tetragonal CuGaSe$_{2}$(110) on cubic Si(110); r2SCAN+rVV10 with HSE06 band edges; valence offset (film less substrate) -0.345 eV; conduction offset (film less substrate) -0.0966 eV
tetragonal ZnGeAs$_{2}$(100) on cubic BaSnO$_{3}$(100), coincidence cell 2; r2SCAN+rVV10 with HSE06 band edges; valence offset (film less substrate) 1.69 eV; conduction offset (film less substrate) 0.123 eV
rhombohedral KNdTe$_{2}$(0001) on orthorhombic BaCl$_{2}$(001), coincidence cell 3; r2SCAN+rVV10 with HSE06 band edges (remark: 4f levels left out); valence offset (film less substrate) 3.30 eV; conduction offset (film less substrate) -1.36 eV
PbFCl-type LaSF(001) on orthorhombic Ca$_{2}$Si(001); r2SCAN+rVV10 with HSE06 band edges; valence offset (film less substrate) -2.66 eV; conduction offset (film less substrate) -0.979 eV